Ge1 Si1 W1 [Fmm2]
functional: DFT (LDA)
DOS near E$_{F}$ (about ±0.4 eV): 0.204 states/eV per atom

molybdenum diphosphide (MoP$_{2}$) [Cmc2$_{1}$]
functional: DFT-HSE06
DOS near E$_{F}$ (about ±0.4 eV): 0.121 states/eV per atom

yttrium ruthenium antimonide (Y$_{6}$RuSb$_{2}$) [P$\bar{6}$2m], neutral Y-site vacancy (11-fold site), 27-atom simulation cell
functional: r2SCAN+SOC
DOS near E$_{F}$ (about ±0.4 eV): 0.858 states/eV per atom

intermetallic HfPtNi$_{4}$ [F$\bar{4}$3m]
functional: HISS
DOS near E$_{F}$ (about ±0.4 eV): 0.529 states/eV per atom